First-principles data

B2GP-PLYP-D3(BJ)//ωB97X-D3(BJ) run on F atom loss from gaseous AlF₂Cl to form AlFCl (remark: not checked against measurements) finished: bond strength (BDE, 0 K) = 6.57 eV
ωB97M-V//ωB97X-D3(BJ) run on the gas-phase dissociation ZrCpH → ZrH + Cp (remark: not checked against measurements; a ground state's spin is unsure) finished: bond strength (BDE, 0 K) = 4.73 eV
ωB97M-V//ωB97X-D3(BJ) run on dissociation of gaseous AsBr into As and Br atoms (remark: not checked against measurements) finished: bond strength (BDE, 0 K) = 2.57 eV
ωB97M-V//ωB97X-D3(BJ) run on the gas-phase dissociation NiHI → NiI + H (remark: not checked against measurements) finished: bond strength (BDE, 0 K) = 2.12 eV
r2SCAN-D4//ωB97X-D3(BJ) run on gas-phase dissociation BCl(NMe3) → B(NMe3) + Cl (remark: not checked against measurements) finished: bond strength (BDE, 0 K) = 4.78 eV
ωB97M-V//ωB97X-D3(BJ) run on the gas-phase dissociation FeMe → Fe + CH3 (remark: not checked against measurements) finished: bond strength (BDE, 0 K) = 1.90 eV
B2GP-PLYP-D3(BJ)//ωB97X-D3(BJ) run on H atom loss from gaseous GeH₂(GeH₃) to form GeH(GeH₃) (remark: not checked against measurements) finished: bond strength (BDE, 0 K) = 2.46 eV
ωB97M-V//ωB97X-D3(BJ) run on gas-phase dissociation Me2S2 → CH3SS + CH3, parent molecule: dimethyl disulfide (remark: not checked against measurements) finished: bond strength (BDE, 0 K) = 2.51 eV
CCSD(T)//ωB97X-D3(BJ) run on H atom loss from gaseous AsHF to form AsF (remark: not checked against measurements) finished: bond strength (BDE, 0 K) = 2.76 eV
B2GP-PLYP-D3(BJ)//ωB97X-D3(BJ) run on gas-phase dissociation InH2(SiMe3) → InH2 + SiMe3 (remark: not checked against measurements) finished: bond strength (BDE, 0 K) = 2.71 eV
r2SCAN-D4//ωB97X-D3(BJ) run on H atom loss from gaseous GeH(GeH₃) to form Ge(GeH₃) (remark: not checked against measurements) finished: bond strength (BDE, 0 K) = 2.81 eV
PBE0-D3(BJ)//ωB97X-D3(BJ) run on gas-phase dissociation Ni(MeCp)(OH) → Ni(OH) + MeCp (remark: not checked against measurements) finished: bond strength (BDE, 0 K) = 3.42 eV
ωB97M-V//ωB97X-D3(BJ) run on F atom loss from gaseous ZrHF₂ to form ZrHF (remark: not checked against measurements) finished: bond strength (BDE, 0 K) = 6.94 eV
ωB97M-V//ωB97X-D3(BJ) run on H atom loss from gaseous SiHFBrI to form SiFBrI (remark: not checked against measurements) finished: bond strength (BDE, 0 K) = 3.82 eV
CCSD(T)//ωB97X-D3(BJ) run on gas-phase dissociation Pd(PMe3) → Pd + PMe3 (remark: not checked against measurements) finished: bond strength (BDE, 0 K) = 2.16 eV
r2SCAN-D4//ωB97X-D3(BJ) run on O atom loss from gaseous IrOCl₃ to form IrCl₃ (remark: not checked against measurements) finished: bond strength (BDE, 0 K) = 4.17 eV
r2SCAN-D4//ωB97X-D3(BJ) run on gas-phase dissociation Ru(CO)4(CNMe) → Ru(CO)4 + CNMe, CNMe: methyl isocyanide (remark: not checked against measurements) finished: bond strength (BDE, 0 K) = 1.75 eV
r2SCAN-D4//ωB97X-D3(BJ) run on gas-phase dissociation Hf(CH2SiMe3)Cl3 → HfCl3 + CH2SiMe3 (remark: not checked against measurements) finished: bond strength (BDE, 0 K) = 3.36 eV
CCSD(T)//ωB97X-D3(BJ) run on gas-phase dissociation Se(OH)(OiPr) → Se(OH) + OiPr (remark: not checked against measurements) finished: bond strength (BDE, 0 K) = 2.60 eV
r2SCAN-D4//ωB97X-D3(BJ) run on bond scission in a free Pt(C₂H₄)(CO)₂ molecule to form Pt(CO)₂ and C₂H₄ (remark: not checked against measurements) finished: bond strength (BDE, 0 K) = 1.26 eV
PBE0-D3(BJ)//ωB97X-D3(BJ) run on Br atom loss from gaseous SiH₂ClBr to form SiH₂Cl (remark: not checked against measurements) finished: bond strength (BDE, 0 K) = 3.91 eV
ωB97M-V//ωB97X-D3(BJ) run on gas-phase dissociation Al(NEt2) → Al + NEt2 (remark: not checked against measurements) finished: bond strength (BDE, 0 K) = 3.74 eV
PBE0-D3(BJ)//ωB97X-D3(BJ) run on gas-phase dissociation OtBu → Me2CO + CH3, parent molecule: tert-butoxyl radical (remark: not checked against measurements) finished: bond strength (BDE, 0 K) = 0.19 eV
PBE0-D3(BJ)//ωB97X-D3(BJ) run on the gas-phase dissociation RuO2H → RuO2 + H (remark: not checked against measurements) finished: bond strength (BDE, 0 K) = 2.61 eV